Computed values

We ran optB88-vdW on Hf1 S1 Se3 Te2 Zr2 in Cm (remark: doubtful: it includes the strain energy of another functional's geometry) and found that its excess enthalpy over a mechanical mixture of Cm Hf3SSe3Te2 and Cm Zr3SSe3Te2 is -3.869 meV atom⁻¹.